Calculated properties

RPBE//rev-vdW-DF2 run on surface reaction Rh(hfac)(CO)2* -> Rh(CF3C(O)CC(CF3)O)(CO)2* + H* over the (211) facet of Rh precovered with 5.6 CO per nm², 1.78 nm² cell, hfac: hexafluoroacetylacetonate (remark: it binds differently on the clean surface) finished: ΔE_TS relative to the clean surface (gas-phase reference for both) = 2.28 eV